First-principles data

Ti4Ni2Pd3 (C2/m); r²SCAN; magnetization: 0.22 T; spin polarization at the Fermi level: 20 %
SrGaSn (P3m1, no. 156); r²SCAN; average partial charge on strontium by Bader partitioning: 1.37 e; average partial charge on gallium by Bader partitioning: -0.57 e; average partial charge on tin by Bader partitioning: -0.80 e
Mg4Ag2Ga (R-3m, no. 166); r²SCAN; bare plasma frequency ωpl: 6.54 eV; square root of the mean-square Fermi velocity: 10.0 ×10⁵ m/s; product of resistivity and mean free path: 12.0 ×10⁻¹⁶ Ω m²; lowest free-carrier plasma energy: 6.06 eV; maximum plasma energy ħω_p: 6.77 eV; ρλ along the most favorable axis: 11.3 ×10⁻¹⁶ Ω m²
LaMg2VN4 (Pmn21, no. 31); r²SCAN; ratio of bulk to shear moduli (K/G): 2.69; longitudinal acoustic velocity: 6.49 km/s; shear wave velocity: 3.24 km/s; Debye-averaged speed of sound: 3.63 km/s; ΘD: 448 K; minimum phonon thermal conductivity: 1.2 W m⁻¹ K⁻¹
Na2UCl6 (P42/mnm, no. 136); r²SCAN+U shifted to the HSE06 gap; n(0): 1.68; ε∞: 2.82; real refractive index (589 nm): 1.71; long-wavelength Δn: 0.023; birefringence at 589 nm: 0.024; Abbe number: 34
LiAc2PdO6 (P21/c, no. 14); r²SCAN; ρλ figure of merit along the worst transport axis: 53.9 ×10⁻¹⁶ Ω m²; transport spin polarization Pt: -100 %
CaMg8Ir4 (I4/mmm, no. 139); r²SCAN; N(EF): 0.48 per eV per atom
NaCa2TiCl8 (P2/m, no. 10); HSE; largest sphere-integrated Ti moment magnitude: 0.83 Bohr magnetons
Ba2GaSi3 (Fmmm, no. 69); r²SCAN; absorptive part of the interband relative permittivity at 0.5 eV: 25; absorptive part of the interband relative permittivity at 0.75 eV: 25; absorptive part of the interband relative permittivity at 1 eV: 29; absorptive part of the interband relative permittivity at 1.25 eV: 15; absorptive part of the interband relative permittivity at 1.5 eV: 7.9; absorptive part of the interband relative permittivity at 2 eV: 6.0
Fe6AlB2 (Immm); r²SCAN; dNN(B–B): 1.73 angstrom; shortest Fe–B bond length: 2.11 angstrom; shortest Fe–Al bond length: 2.42 angstrom
Th2H2TeSe2 (R-3m, no. 166); r²SCAN+rVV10; mn* parallel to the (001) plane: 0.64 m_0; electron mass parallel to the c-axis: 0.95 m_0
CaLaIn2 (I4/mmm, no. 139); r²SCAN; magnitude of the La quadrupole coupling constant: 20.5 MHz; frequency of the uppermost La NQR line: 4.39 MHz; In-site Vzz: -8.65 ×10²¹ V/m²; EFG asymmetry parameter η at the In site: 0.66; magnitude of the In quadrupole coupling constant: 161 MHz; frequency of the uppermost In NQR line: 25.9 MHz
Ba2MgSnSe5 (Cmc21, no. 36); r²SCAN + spin-orbit coupling; VB spin splitting: 0.00 meV; linear spin-splitting coefficient for holes: 0.05 eV Å; energy separation of the spin-split conduction bands: 0.00 meV; k-linear conduction-band spin-splitting coefficient: 0.10 eV Å
LiPdGaO4 (Imma); r²SCAN; average electron effective mass: 0.80 m_0
Co4InS8 (F-43m, no. 216); HSE; calculated VBM–CBM gap: 0.0 eV
Ca3Pd2Al9 (Immm); r²SCAN; enthalpy of formation: -0.5 eV/atom